Simulation summary

According to DFT (PBEsol), a neutral carbon vacancy in CNZr₂ (P4/mmm, tetragonal) (supercell of 32 atoms) has an electronic density of states near the Fermi level (within about 0.4 eV) of 0.261 states/eV per atom.
According to DFT (PBEsol), a substitutional aluminum impurity at the germanium site in full-Heusler GeLiPd₂ (25% Al-doped) has an electronic density of states near the Fermi level (within about 0.4 eV) of 0.442 states/eV per atom.
According to rVV10, a neutral zirconium vacancy in rocksalt zirconium(III) nitride (Fm-3m, cubic) (supercell of 32 atoms) has an electronic density of states near the Fermi level (within about 0.4 eV) of 0.327 states/eV per atom.
At the DFT (r2SCAN) level, a substitutional phosphorus impurity at the arsenic site (site 1 of 2) in Al₄As₂NSb (Pmm2, orthorhombic) (site fraction 1/8) shows an electronic density of states near the Fermi level (within about 0.4 eV) of 0.061 states/eV per atom.
At the DFT (PBE) level, the neutral vacancy in face-centered cubic iridium (supercell of 27 atoms) shows an electronic density of states near the Fermi level (within about 0.4 eV) of 1.046 states/eV per atom.
According to rVV10, a substitutional nickel impurity at the manganese site in MnSe₂TaTe₂ (P-6m2, hexagonal) (site fraction 1/4) (remark: not the ground state) has an electronic density of states near the Fermi level (within about 0.4 eV) of 0.578 states/eV per atom, an electron spin polarization in an energy window around E_F of 4.82 %, a net spin magnetic moment per cell of 7.89 μB and a largest single-site spin moment (m_max) of 2.738 μB.
At the DFT (PBE) level, Cd substituting for Al in LiAlSi (P4/nmm) (25% Cd) shows an electronic density of states near the Fermi level (within about 0.4 eV) of 0.211 states/eV per atom.
According to DFT (PBEsol), neutral antisite platinum on the palladium sublattice in Fe₆PdPt (P4/mmm, tetragonal) (supercell of 32 atoms) has an electronic density of states near the Fermi level (within about 0.4 eV) of 1.157 states/eV per atom, an electron spin polarization in an energy window around E_F of -36.05 %, a net spin magnetic moment per cell of 65.42 μB and a largest single-site spin moment (m_max) of 2.653 μB.